Formula & Symmetry & Case & Method & Remark & Result \\
\hline
amorphous HfO$_{2}$ film surface with an areal OH density of 6.7/nm² & - & reaction O-H* + HfCl4 → O-HfCl3* + HCl at a full inhibitor layer of (dimethylamino)trimethylsilane (bound by SiMe3(NMe2) + H* → SiC3H9* + C2H7N; 2.5 per nm²), less one molecule per cell,, 1.19 nm² cell & rev-vdW-DF2//r²SCAN+rVV10 & not checked against measurements; one patch of a glass that a learned potential made; other bonds change too & reaction energy (from the separated reactants to the separated products) -0.62 eV \\
HCl-modified hydroxylated α-cristobalite SiO$_{2}$(101), starting from 4.9 single silanols per nm² and adsorbing 1.2 HCl per nm² & - & removal of one surface atom as H2O(g), 1.63 nm² cell & rev-vdW-DF2//r²SCAN+rVV10 & not checked against measurements; an upper bound & removal energy (at the easiest site found, with any ligands taken from the surface) 0.78 eV \\
ZnGaInO$_{4}$ & #10 & aluminum substitutional on zinc neighboring a lithium substitutional on zinc, with its cations ordered, in its lowest form at each charge & HSEsol & not checked against measurements & relaxation volume (charge 0) -7.6 Å³; slope of the formation energy with tensile biaxial strain in the (001) plane (charge 0) 64 meV/%; slope of the formation energy with tensile strain under uniaxial stress along [100] (charge 0) 23 meV/% \\
α-Al$_{2}$O$_{3}$ & - & calcium substitutional on aluminum, charge -1 & DFT-r2SCAN & - & distance from Ca to O (the 3 nearest O) 2.07 Å; stretching force constant between Ca and O (the 3 nearest O) 12.0 eV/Å²; distance from Ca to O (the 4th to 6th nearest O) 2.29 Å; stretching force constant between Ca and O (the 4th to 6th nearest O) 3.5 eV/Å² \\
amorphous ternary oxide containing indium and zinc in a mole ratio of 1 to 2 & - & O atom (bonded to 3 In and 1 Zn; 2.93 Å from the defect) at an O vacancy (charge 0; the missing O was bonded to 2 In and 3 Zn; nearest metals Zn at 2.0 Å, In at 2.0 Å, Zn at 2.1 Å, In at 2.2 Å and Zn at 2.5 Å) & DFT-r2SCAN & not checked against measurements; a learned potential made the glass; it may ionize in a larger cell; with the core hole its sign may differ & initial-state O 1s binding-energy shift (relative to its element's mean in the defect-free film) 0.37 eV; initial-state O 1s binding-energy shift (relative to the same atom without the defect) -0.01 eV \\
monoclinic P21/c ZrO$_{2}$ co-doped with La (3.12%) and Ta (3.12%) on the cation sublattice & - & stress-free, one quasi-random Zr30LaTaO64 cell & DFT-PBEsol & not checked against measurements & energy relative to the polar Pca21 phase -43.8 meV per formula unit \\
gas-phase BF(OH) fragmentation yielding BF and OH & - & - & CCSD(T)//ωB97X-D3(BJ) & not checked against measurements & bond dissociation energy at 0 K 3.90 eV \\
third transition state in the aqueous cleavage of the Si-N bond of Si(NH2)(OH)2-NH2 (a cluster model of silicon nitride) by acid hydrolysis with H3O⁺ & - & 3 further explicit waters, etchant at 1 mol/L, associative path; at this point: 2 H transfers & ωB97M-V/SMD//B3LYP-D4 & - & Si-N Wiberg bond order (bond to the leaving group) 0.40; intrinsic atomic orbital charge on the central Si 1.83 e; intrinsic atomic orbital charge on the leaving N -0.77 e \\
the reaction Ru(C6H6)(chd)(g) + 3 [Al(N(CH3)2)3]2(g) → RuAl6(s) + chd(g) + C6H6(g) + 17/2 HN(CH3)2(g) + 19/2 CH3NCH2(g) + 1/2 H2(g) & - & chd: 1,3-cyclohexadiene & RPBE//rev-vdW-DF2 & this method missed its lab check, putting depositions too far uphill & electronic reaction energy 10.69 eV; reaction free energy with each gas at 1 bar (200 °C) -3.90 eV; reaction free energy with each gas at 1 bar (300 °C) -6.68 eV; reaction free energy with each gas at 1 bar (400 °C) -9.44 eV \\
PdSn3 & Cmce & r2SCAN structure, axes b < c < a & r²SCAN + spin-orbit coupling + Boltzmann transport with a constant relaxation time & the same calculation in r2SCAN missed its lab check on Hall coefficients for a constant mean free path & ordinary weak-field Hall coefficient at 295 K (negative if electron-like) (field along a) -6.94 ×10⁻¹⁰ m³/C; ordinary weak-field Hall coefficient at 295 K (negative if electron-like) (field along b) 1.27 ×10⁻¹⁰ m³/C; ordinary weak-field Hall coefficient at 295 K (negative if electron-like) (field along c) -1.36 ×10⁻¹⁰ m³/C; ordinary weak-field Hall coefficient at 295 K (negative if electron-like) (averaged over directions) -2.34 ×10⁻¹⁰ m³/C \\
surface reaction cyclo[C(CH$_{2}$CH$_{3}$)CH$_{2}$CH$_{2}$CH$_{2}$CH$_{2}$](ads) → cyclo[C(CH$_{2}$CH$_{3}$)CH$_{2}$CH$_{2}$CH$_{2}$CH](ads) + H(ads) on IrSi(011) (Si termination, b < a < c setting) & - & - & optB88-vdW//rev-vdW-DF2 & the same calculation in rev-vdW-DF2 missed its lab check & activation barrier from the adsorbed reactant 1.03 eV \\
cleavage of the SiHF–H bond in gas-phase SiH$_{2}$F & - & - & CCSD(T)//ωB97X-D3(BJ) & not checked against measurements & bond dissociation energy at 0 K 2.45 eV \\
BN & F-43m & interstitial Fe, charge +2 & DFT-PBEsol & from a small supercell, whose images affect the defect strongly; rough, as an atom is too loosely held to be harmonic & on-site force constant of Fe (softest direction) 56.4 eV/Å²; on-site force constant of Fe (intermediate direction) 56.4 eV/Å²; on-site force constant of Fe (stiffest direction) 58.8 eV/Å² \\
diamond cubic Si & Fd-3m & Ge on Si's site next to interstitial C, charge -1, spin 1/2, about Cs symmetry, nucleus: Si with 1 C at 1.80 Å, 2 Si at 2.32 Å and 1 Ge at 2.47 Å, 3.02 Å from the atom with the most spin & DD-PBE0 on HSE06 geometries & - & net spin on the atom (in its Voronoi cell) 0.015 electrons \\
CuAl2 & I4/mcm & C trapped at a vacancy of Cu, C next to 5 Al, including the vacancy's formation, C taken from CH4 with release of H2, removed Cu referred to the pure element & PBEsol on rescaled r²SCAN geometries & not checked against measurements & solution energy (without zero-point energy) 3.44 eV; solution energy (with zero-point energy from r2SCAN) 2.89 eV \\
the reaction Ru(Me-amd)2(CO)2* + O* → Ru(CH3NC(CH2)NCH3)(Me-amd)(CO)2* + OH* on Ru(10-11) & - & Me-amd: N,N'-dimethylacetamidinate & harmonic transition-state theory on r²SCAN+rVV10//rev-vdW-DF2 & the same calculation in rev-vdW-DF2 missed its lab check on barriers; the barrier may be too low, as DFT didn't follow the whole path & log10 of the forward rate constant in s⁻¹ (200 °C, per site at unit coverages) 1.0; log10 of the forward rate constant in s⁻¹ (300 °C, per site at unit coverages) 3.0; log10 of the forward rate constant in s⁻¹ (400 °C, per site at unit coverages) 4.5; log10 of the backward rate constant in s⁻¹ (300 °C, per site at unit coverages) 2.5 \\